First-principles data

[r²SCAN] Y2Au3Al6 (space group P-62m): mean atoms-in-molecules (AIM) charge on Au = -3.48 e
[r2SCAN+rVV10] U3Rb4S10 (space group Cmmm): mean atoms-in-molecules (AIM) charge on Rb = 0.84 e, mean atoms-in-molecules (AIM) charge on U = 2.16 e, mean atoms-in-molecules (AIM) charge on S = -0.99 e
[r2SCAN+rVV10] K6OBr3 (space group R-3c): mean atoms-in-molecules (AIM) charge on K = 0.77 e, mean atoms-in-molecules (AIM) charge on O = -1.51 e, mean atoms-in-molecules (AIM) charge on Br = -0.88 e
[r2SCAN+rVV10] PuCe2Rb3S6 (space group C2/m): mean atoms-in-molecules (AIM) charge on Rb = 0.80 e, mean atoms-in-molecules (AIM) charge on Ce = 1.88 e, mean atoms-in-molecules (AIM) charge on Pu = 1.84 e, mean atoms-in-molecules (AIM) charge on S = -1.33 e
[r2SCAN+rVV10] C16H14N4O (space group P2_1): mean atoms-in-molecules (AIM) charge on C = 0.20 e, mean atoms-in-molecules (AIM) charge on H = 0.08 e
[r²SCAN] SnZnSr4 (space group P-1): mean atoms-in-molecules (AIM) charge on Sr = 1.12 e, mean atoms-in-molecules (AIM) charge on Zn = -1.83 e, mean atoms-in-molecules (AIM) charge on Sn = -2.64 e
[r²SCAN] Sn7Ce3 (space group Cmmm): mean atoms-in-molecules (AIM) charge on Ce = 1.31 e, mean atoms-in-molecules (AIM) charge on Sn = -0.56 e
[r2SCAN+rVV10] N2H8RuCl6 (space group Fm-3m): mean atoms-in-molecules (AIM) charge on N = -1.13 e, mean atoms-in-molecules (AIM) charge on H = 0.49 e, mean atoms-in-molecules (AIM) charge on Ru = 1.43 e, mean atoms-in-molecules (AIM) charge on Cl = -0.52 e
[r2SCAN+U+rVV10] manganese disulfate (Mn(SO4)2) (space group P-1): mean atoms-in-molecules (AIM) charge on Mn = 2.12 e, mean atoms-in-molecules (AIM) charge on S = 4.06 e, mean atoms-in-molecules (AIM) charge on O = -1.28 e
[r2SCAN+U+rVV10] MoS2Cl3 (space group P21/c): mean atoms-in-molecules (AIM) charge on Mo = 1.77 e, mean atoms-in-molecules (AIM) charge on S = -0.10 e, mean atoms-in-molecules (AIM) charge on Cl = -0.52 e
[r2SCAN+rVV10] C16H14Cl2N4OZn (space group P-1): mean atoms-in-molecules (AIM) charge on H = 0.09 e
[r²SCAN] Cs2Ni2US4 (space group C2/m): mean atoms-in-molecules (AIM) charge on Cs = 0.78 e, mean atoms-in-molecules (AIM) charge on Ni = 0.47 e, mean atoms-in-molecules (AIM) charge on U = 2.00 e, mean atoms-in-molecules (AIM) charge on S = -1.12 e
[r²SCAN] Al2RuFe (space group I4/mmm): mean atoms-in-molecules (AIM) charge on Fe = -0.65 e, mean atoms-in-molecules (AIM) charge on Ru = -3.02 e, mean atoms-in-molecules (AIM) charge on Al = 1.84 e
[r²SCAN] FeSrN2 (space group P2_1/c): mean atoms-in-molecules (AIM) charge on Sr = 1.52 e, mean atoms-in-molecules (AIM) charge on Fe = 1.27 e, mean atoms-in-molecules (AIM) charge on N = -1.39 e
[r2SCAN+rVV10] C9H19O4PSi (space group P2_1): mean atoms-in-molecules (AIM) charge on C = -0.24 e
[r²SCAN] Ru2CoCaB2 (space group Cmmm): mean atoms-in-molecules (AIM) charge on Ca = 1.32 e, mean atoms-in-molecules (AIM) charge on Co = 0.18 e, mean atoms-in-molecules (AIM) charge on Ru = -0.36 e, mean atoms-in-molecules (AIM) charge on B = -0.39 e